DFT results

Calculations on Zn substituting for Ga in a sheet of In3GaSe3S (1 in 4) with r2SCAN+rVV10 yield an IP of 6.0 eV.